Computed values

Compound  Space group  System  Theory  Result
Pt2Se2ClF3  P1  -  vdW-DF3-opt1  E_f -0.94 eV atom⁻¹
Ta2Mo2C3  R3m  -  optPBE-vdW  E_f -0.33 eV atom⁻¹
Sc4Se3SCl4  Fmm2  -  r2SCAN+rVV10  CBM effective mass 1.85 m_0
In2PbBaN2  Imma  -  hybrid DFT (HSE06)  calculated energy gap 0.00 eV
AlBaF6  Fm-3m  -  DFT (r2SCAN)  average volume per atom 21.2 Å^3/atom
VTa2C2Si  I4mm  -  rev-vdW-DF2  density of states within about 0.2 eV of the Fermi energy 0.378 states/eV per atom
PdCs2H4  P4_2/mnm  +1.2% [001] uniaxial strain  DFT (r2SCAN)  static k value 5.8
Li4W3Ta3  Amm2  -  DFT (r2SCAN)  density of states within about 0.4 eV of the Fermi energy 0.761 states/eV per atom; maximum phonon frequency at Γ (simulation cell) 409.9 cm^-1